Simulation summary

We ran r²SCAN on orthorhombic TiIr₃O₈ in Immm and found that its volume is 10.6 Å³ per atom.

We ran r2SCAN+rVV10 on rhombohedral ZnAlPS in R3m and found that its volume is 19.9 Å³ per atom.

When Rb24CaCd7I40 in I-4m2 is calculated with HSEsol, the volume is 43.7 Å³ per atom.

When TlBO3 in R-3c is calculated with HSE06, the volume is 11.4 Å³ per atom.